Computed values

[r2SCAN+rVV10] monoclinic C₈H₁₈N₄O₃ (C2/c, no. 15): mean atomic volume = 7 Å³/atom